First-principles data

PBEsol+SOC predicts that Al1 Cu1 Mn1 (No. 129) has a density of states within about 0.2 eV of the Fermi level of 0.632 states/eV per atom.
N12 predicts that Hf1 Pd2 (No. 191) has a density of states within about 0.2 eV of the Fermi level of 0.785 states/eV per atom and a mean Fermi velocity of 5.196 10⁵ m/s.
LDA predicts that Co1 Ni2 Pd1 (No. 160) has a density of states within about 0.2 eV of the Fermi level of 1.347 states/eV per atom, a mean Fermi velocity of 2.640 10⁵ m/s, a spin polarisation near the Fermi level of -70.94 % and a largest spin moment on one atom of 1.738 μB.
LDA gives Ni1 Sb1 Ti1 (No. 186) a density of states within about 0.2 eV of the Fermi level of 0.753 states/eV per atom.
r2SCAN+rVV10 predicts that Co6 N1 (No. 162) has a density of states within about 0.2 eV of the Fermi level of 0.818 states/eV per atom, a spin polarisation near the Fermi level of -58.83 % and a largest spin moment on one atom of 1.932 μB.
LDA gives Li2 Mg1 S4 Sb1 (No. 121) a density of states within about 0.2 eV of the Fermi level of 0.412 states/eV per atom.
optB88-vdW gives LaAuZn2Si (Imm2) a density of states within about 0.2 eV of the Fermi level of 0.357 states/eV per atom.
LDA gives B1 Pt1 (No. 63) a density of states within about 0.2 eV of the Fermi level of 0.329 states/eV per atom and a mean Fermi velocity of 5.913 10⁵ m/s.
HISS predicts that Ti2CSi MAX phase (+1% (0001) biaxial strain) has a density of states within about 0.2 eV of the Fermi level of 0.274 states/eV per atom, an energy relative to the unstrained cell of 3.182 meV/atom and a mean in-plane stress, positive in tension of 3.917 GPa.
r2SCAN+rVV10 predicts that S3 Se1 Ta1 Ti1 (No. 156) (with the lattice vectors of HfTaS3Se) has a density of states within about 0.2 eV of the Fermi level of 0.452 states/eV per atom.
HSE06 gives In1 Ir1 Rh1 Ti1 (No. 216) a density of states within about 0.2 eV of the Fermi level of 0.624 states/eV per atom.
LDA predicts that β-LiAl (Fd-3m) (+1.5% biaxial strain in the (110) plane) has a density of states within about 0.2 eV of the Fermi level of 0.199 states/eV per atom and a mean Fermi velocity of 5.471 10⁵ m/s.